DFT results

crystal; symmetry; theory; absorption of a small sphere in water (400 to 700 nm) [μm²/μm³]; absorption of a small sphere in water (700 to 1350 nm) [μm²/μm³]
Y3Zn; Immm; r2SCAN; 19; 7.4